Simulation summary

Formula & Method & Remark & log10 k$_f$(200 °C) in s⁻¹ & log10 k$_f$(300 °C) in s⁻¹ & log10 k$_f$(400 °C) in s⁻¹ & lg(k$_{rev}$/s⁻¹) at 300 °C, site-normalised, unit coverages \\
\hline
Ru(CH$_3$C(CH)C(CH$_2$)CH$_3$)(CO)$_3$(a) → Ru(CO)$_3$(a) + CH$_3$C(CH)C(CH$_2$)CH$_3$(a) on ruthenium (10$\bar{1}$5) & harmonic transition-state theory on rev-vdW-DF2 & this method missed its lab check on barriers & 8.1 & 8.9 & 9.5 & 7.7 \\